C₂OTi₆ (space group P4₂/mnm), (001) facet, slab thickness = 13.7 Å
functional: HSEsol
computed band gap: 0.00 eV

MoPd₂ (space group Cmcm), (001) facet, slab thickness = 11.1 Å
functional: HSE06
computed band gap: 0.00 eV

MgZnW2O8 (space group P2)
functional: HSE06
computed band gap: 4.67 eV

CGe₄Sn₃ (space group P3m1), (112̄0) facet, slab thickness = 6.1 Å
functional: r2SCAN+rVV10
computed band gap: 0.00 eV

Ag₈Au₂In (space group C2/m)
functional: HSE06
computed band gap: 0.00 eV

AgAuCaPd (space group I4̄m2)
functional: HISS
computed band gap: 0.00 eV

GeRhY (space group Pnma)
functional: MVS
computed band gap: 0.00 eV

Al₅Pd₂Zr, (100) surface slab, thickness: approx. 10 Å, indexing: ordered cell, substitution: Ga for outermost Al
functional: HISS
computed band gap: 0.00 eV